Calculated properties

r²SCAN gives CaPtGa [No. 194] a Pt–Ga nearest-neighbor distance of 2.50 Å and a Ca–Pt nearest-neighbor distance of 3.17 Å.
r²SCAN gives ThAl₃ [No. 194] a nearest-neighbour spacing d(Al–Al) of 2.73 Å and a Th–Al nearest-neighbor distance of 3.18 Å.
r2SCAN+U+rVV10 gives Tl₂GaTiBr₆ [No. 2] a Ti–Br nearest-neighbor distance of 2.56 Å, a Ga–Br nearest-neighbor distance of 2.98 Å and a Tl–Br nearest-neighbor distance of 3.29 Å.
r2SCAN+rVV10 gives Rb3YU2Te6 [C2/m] an Y–Te nearest-neighbor distance of 3.12 Å, a U–Te nearest-neighbor distance of 3.19 Å and a Rb–Te nearest-neighbor distance of 3.61 Å.
r2SCAN+U predicts that MgCo2Mn2O8 [Imm2] has a Mn–O nearest-neighbor distance of 1.86 Å, a Co–O nearest-neighbor distance of 1.90 Å and a Mg–O nearest-neighbor distance of 1.94 Å.
r2SCAN+rVV10 predicts that C₁₆H₁₈N₄S₂ [No. 14] has a H–N nearest-neighbor distance of 1.03 Å, a C–H nearest-neighbor distance of 1.08 Å, a C–N nearest-neighbor distance of 1.32 Å and a C–S nearest-neighbor distance of 1.67 Å.
r²SCAN predicts that SrY₂Au₂ [No. 127] has an Y–Au nearest-neighbor distance of 3.09 Å and a Sr–Au nearest-neighbor distance of 3.25 Å.
r²SCAN gives Y5Se [Cm] an Y–Se nearest-neighbor distance of 2.88 Å and a nearest-neighbour spacing d(Y–Y) of 3.40 Å.
r²SCAN gives GdDyCu₂O₄ [No. 164] a Cu–O nearest-neighbor distance of 1.81 Å, a Dy–O nearest-neighbor distance of 2.29 Å and a Gd–O nearest-neighbor distance of 2.31 Å.
r²SCAN predicts that Li₂Mo₄O₁₃ [No. 2] has a Mo–O nearest-neighbor distance of 1.68 Å and a Li–O nearest-neighbor distance of 1.90 Å.
r2SCAN+rVV10 gives C₁₃H₁₈F₃NO₄ [No. 4] a H–O nearest-neighbor distance of 0.98 Å, a C–H nearest-neighbor distance of 1.09 Å, a C–O nearest-neighbor distance of 1.22 Å, a C–F nearest-neighbor distance of 1.33 Å and a C–N nearest-neighbor distance of 1.35 Å.
r²SCAN gives La2Ni4InAs3 [P-4m2] a Ni–As nearest-neighbor distance of 2.36 Å, a Ni–In nearest-neighbor distance of 2.53 Å and a La–Ni nearest-neighbor distance of 3.14 Å.
r2SCAN+rVV10 gives C₁₄H₂₃NO₂ [No. 2] a H–N nearest-neighbor distance of 1.04 Å, a C–H nearest-neighbor distance of 1.08 Å, a C–O nearest-neighbor distance of 1.26 Å and a nearest-neighbour spacing d(C–C) of 1.39 Å.
r2SCAN+rVV10 predicts that RbTlSe [No. 156] has a Tl–Se nearest-neighbor distance of 2.97 Å and a Rb–Se nearest-neighbor distance of 3.31 Å.
r²SCAN predicts that Ag₂CuZnCl₆ [No. 1] has a Cu–Cl nearest-neighbor distance of 2.21 Å, a Zn–Cl nearest-neighbor distance of 2.24 Å and an Ag–Cl nearest-neighbor distance of 2.57 Å.
r²SCAN gives Ca2OBrF [C2/m] a Ca–O nearest-neighbor distance of 2.12 Å, a Ca–F nearest-neighbor distance of 2.29 Å and a Ca–Br nearest-neighbor distance of 3.06 Å.
r2SCAN+rVV10 gives CsTl₃Br₄ [No. 65] a Tl–Br nearest-neighbor distance of 3.28 Å and a Cs–Br nearest-neighbor distance of 3.48 Å.
r²SCAN predicts that ScPd7As2 [I4/mmm] has a Pd–As nearest-neighbor distance of 2.49 Å, a nearest-neighbour spacing d(Pd–Pd) of 2.83 Å and a Sc–Pd nearest-neighbor distance of 2.83 Å.
r²SCAN gives CaPdGa₂Al₄ [No. 123] a nearest-neighbour spacing d(Ga–Ga) of 2.45 Å, a Pd–Al nearest-neighbor distance of 2.55 Å and a Ca–Ga nearest-neighbor distance of 3.21 Å.
r2SCAN+U predicts that BaSmCuO₂(BO₃) [No. 100] has a B–O nearest-neighbor distance of 1.38 Å, a Cu–O nearest-neighbor distance of 1.93 Å, a Sm–O nearest-neighbor distance of 2.45 Å and a Ba–O nearest-neighbor distance of 2.78 Å.
r2SCAN+rVV10 predicts that C₁₀H₁₈Cl₃N₂O₅Tb [No. 2] has a H–O nearest-neighbor distance of 0.97 Å, a H–C nearest-neighbor distance of 1.08 Å, a N–C nearest-neighbor distance of 1.34 Å, a H–Cl nearest-neighbor distance of 2.01 Å and a Tb–O nearest-neighbor distance of 2.32 Å.
r2SCAN+rVV10 gives Cs₂SnS₁₄ [No. 14] a nearest-neighbour spacing d(S–S) of 2.04 Å, a Sn–S nearest-neighbor distance of 2.59 Å and a Cs–S nearest-neighbor distance of 3.52 Å.
r2SCAN+rVV10 predicts that Cs4OF [C2/m] has a Cs–O nearest-neighbor distance of 2.79 Å and a Cs–F nearest-neighbor distance of 2.95 Å.
r²SCAN gives Zr₆RuSi₂ [No. 189] a Zr–Ru nearest-neighbor distance of 2.65 Å and a Zr–Si nearest-neighbor distance of 2.86 Å.
r²SCAN gives RbNa(SH)₂ [No. 87] a H–S nearest-neighbor distance of 1.35 Å, a Na–S nearest-neighbor distance of 2.77 Å and a Rb–S nearest-neighbor distance of 3.52 Å.
r²SCAN predicts that Sr₂Pd₆SnP [No. 166] has a Pd–P nearest-neighbor distance of 2.29 Å, a Pd–Sn nearest-neighbor distance of 2.62 Å and a Sr–Pd nearest-neighbor distance of 3.34 Å.
r²SCAN gives MgHf₆Rh₅ [No. 71] a Hf–Rh nearest-neighbor distance of 2.66 Å and a Mg–Hf nearest-neighbor distance of 2.86 Å.
r²SCAN gives AgPtSbS₃ [No. 19] a Pt–S nearest-neighbor distance of 2.32 Å, an Ag–S nearest-neighbor distance of 2.49 Å and a Sb–S nearest-neighbor distance of 2.50 Å.
r2SCAN+rVV10 predicts that HgThCl6 [R-3] has a Hg–Cl nearest-neighbor distance of 2.67 Å and a Th–Cl nearest-neighbor distance of 2.69 Å.
r2SCAN+U gives CoMn3(PO4)4 [Pm] a P–O nearest-neighbor distance of 1.52 Å, a Co–O nearest-neighbor distance of 1.86 Å and a Mn–O nearest-neighbor distance of 1.86 Å.
r2SCAN+rVV10 predicts that Ce₃Au₂Sb₃ [No. 194] has an Au–Sb nearest-neighbor distance of 2.80 Å, a Ce–Au nearest-neighbor distance of 3.05 Å and a Ce–Sb nearest-neighbor distance of 3.24 Å.
r²SCAN gives NdMg3 [Fm-3m] a nearest-neighbour spacing d(Mg–Mg) of 3.21 Å and a Nd–Mg nearest-neighbor distance of 3.21 Å.